DFT results

[rev-vdW-DF2] activated complex for hydrogen diffusion into the aluminum-terminated (110) face of Al3Ti, 1.4 H/nm², most stable subsurface site at depth ≤ 2.15 Å ↔ most stable site at depth 2.15–5 Å: vibrational frequency of H in the fixed host (lower of two modes across the path) = 1035 cm⁻¹, vibrational frequency of H in the fixed host (higher of two modes across the path) = 1434 cm⁻¹